When a neutral H interstitial in Zr6B2CS3 (P-1) (36-atom cell) is calculated with GGA-PBEsol, the D(E) averaged from about 0.4 eV below to about 0.4 eV above EF is 0.329 states/eV per atom.
When the neutral point defect Nᵢ in AlAu₃Pd (C2/m) (30 atoms per supercell) is calculated with GGA-PBEsol, the D(E) averaged from about 0.4 eV below to about 0.4 eV above EF is 0.299 states/eV per atom.
We ran MS1 on the point defect Sb(Te) (next to 3 Ta) in TaHf₂S₄Te₂ (P3m1) (site fraction 1/8) (remark: doubtful: it includes the strain energy of another functional's geometry) and found that its energy of substitution is 0.82 eV.
We ran GGA-PBEsol on Au (gold) (C2/m) (remark: doubtful) and found that its D(E) averaged from about 0.4 eV below to about 0.4 eV above EF is 0.249 states/eV per atom.
When the neutral point defect Oᵢ in Ag₃PSe₄ (P4̄3n) (32 atoms per supercell) is calculated with HSE, the calculated largest energy gap near the Fermi level is 0.962 eV and the calculated HOMO-LUMO energy gap ΔEHL is 0.000 eV.
We ran DFT-LDA on the (110) surface plane of ordered Zr₀.₅Ti₀.₅O₂ (I4₁md) (7.1 Å thick film) and found that its IP is 7.75 eV.
We ran SOGGA on the (010) surface plane of Zr₃B₄ (Immm) (8.8 Å thick film) and found that its D(E) averaged from about 0.2 eV below to about 0.2 eV above EF is 0.506 states/eV per atom.
We ran r²SCAN on the (010) surface plane of GaPd₂Ca₂ (C2/c) (11.3 Å thick film) and found that its calculated band gap is 0.00 eV.
When ordered Ga₀.₄Al₀.₁In₀.₅P₀.₄Sb₀.₆ (Cm) is calculated with r²SCAN, the volume is 28.2 Å³/atom.
When the (100) surface plane of Co₄Ir₅ (I4/mmm) (7.8 Å thick film) is calculated with r2SCAN+rVV10 (remark: not the ground state), the work function Φ is 4.70 eV.
When a neutral Li interstitial in NaYO2 (C2/c) (32-atom cell, from the pure elements) is calculated with r2SCAN+rVV10, the ΔEf is 2.72 eV.
We ran r2SCAN+D3(BJ)-ATM+SOC on Mo₃Nb₃CN₅ (P3m1) and found that its D(E) averaged from about 0.4 eV below to about 0.4 eV above EF is 0.438 states/eV per atom.
When the (101̄0) surface plane of Co₂Rh₇ (P3̄1m) (7.9 Å thick film) is calculated with optB86b-vdW (remark: not the ground state; doubtful: it includes the strain energy of another functional's geometry), the E_surf is 2.72 J/m².
We ran HISS on Be substituting for Mg in geikielite (MgTiO3) (R-3) (1 in 8) and found that its calculated largest energy gap near the Fermi level is 6.018 eV and its calculated HOMO-LUMO energy gap ΔEHL is 6.018 eV. In the lab, undoped MgTiO3 (R-3) shows a band gap of 3.7 eV (298 K).
When the (101̄0) surface plane of InCuLa (P6̄2m) (12.9 Å thick film) is calculated with HSE, the D(E) averaged from about 0.2 eV below to about 0.2 eV above EF is 0.628 states/eV per atom.
We ran r²SCAN on the neutral point defect Hᵢ in Ni₂Co₂Hf₃Si₅ (Pmm2) (24 atoms per supercell) and found that its maximum atomic displacement in the host lattice is 0.072 Å.
When ZnInGaSnN4 (Pm) is calculated with MACE-MPA-0 (machine-learned potential), the bulk elastic modulus is 126 GPa.
We ran r²SCAN on ordered Ta₀.₅Nb₀.₅AlF₅ (C2/m) and found that its volume is 12.3 Å³/atom.
When the (010) surface plane of Sc₃AsSe₂ (C2/m) (5.7 Å thick film) is calculated with GGA-PBEsol, the D(E) averaged from about 0.2 eV below to about 0.2 eV above EF is 0.403 states/eV per atom.
When the neutral point defect Vac(Pd) (site 2 of 5) in Pd₁₄MnNb (P4/mmm) (32-atom supercell, referenced to the pure elements) is calculated with PET-OMat-S (machine-learned potential), the ΔEf is 1.12 eV.
When Ga substituting for Cd in CsGdCdSe3 (Cmcm) (1 in 6) is calculated with GGA-PBEsol (remark: doubtful), the total spin magnetic moment of the cell is 41.2 μB and the largest single-site spin moment (m_max) is 6.841 μB.
We ran BEEF-vdW on PtSbSe (P3m1) (remark: doubtful: it includes the strain energy of another functional's geometry) and found that its formation energy from the elements is -0.30 eV atom⁻¹.
When the (001) surface plane of NiBa₂O₄ (I4/mmm) (6.4 Å thick film) is calculated with r²SCAN, the E_surf is 0.34 J/m².
We ran r²SCAN on the neutral point defect Vac(Sb) (next to 1 Al and 3 Ga) in AlGa₄In₂Sb₇ (Imm2) (28-atom supercell, referenced to the pure elements) and found that its ΔEf is 3.17 eV.
We ran OFR2 on the neutral point defect Si(Pd) (3-fold site) in Pd₂PtRu₃Si₃ (Pm) (36 atoms per supercell) (remark: doubtful: the cell, or its vacuum, may be too small for this result) and found that its D(E) averaged from about 0.4 eV below to about 0.4 eV above EF is 0.646 states/eV per atom.
When Cl substituting for S (site 1 of 2) in 4Hb-TaS2 (P63/mmc) (1 in 24) is calculated with r2SCAN+D3(BJ), the D(E) averaged from about 0.4 eV below to about 0.4 eV above EF is 0.535 states/eV per atom.
We ran r2SCAN+D3(BJ) on InZnPd₂ (Fm3̄m) and found that its formation energy from the elements is -0.57 eV atom⁻¹.
We ran DFT-LDA on Al₄Ni₂RhRu (P4/mmm) and found that its D(E) averaged from about 0.4 eV below to about 0.4 eV above EF is 0.446 states/eV per atom.
When the point defect Mn(Cu) (site 1 of 2) in Cu₂Yb (P6₃/mmc) (site fraction 1/24) is calculated with GGA-PBEsol (remark: doubtful: the average over energy may be far from the value at the Fermi level itself, and can even change the other way), the D(E) averaged from about 0.4 eV below to about 0.4 eV above EF is 2.630 states/eV per atom and the spin polarization around the Fermi energy is -4.32 %.
We ran HSE on a (101) thin film of Co₂Sr₃O₄Cl₂ (about 8 Å thick, with iron in place of the outermost cobalt) (remark: doubtful) and found that its EA is 2.34 eV.
When MoNbHf₄C₄N₂ (C2) is calculated with r²SCAN, the volume is 11.6 Å³/atom.
We ran TASK on the neutral point defect Vac(P) in a sheet of SiP (silicon phosphide) (64 atoms per supercell) and found that its calculated largest energy gap near the Fermi level is 0.525 eV and its calculated HOMO-LUMO energy gap ΔEHL is 0.000 eV.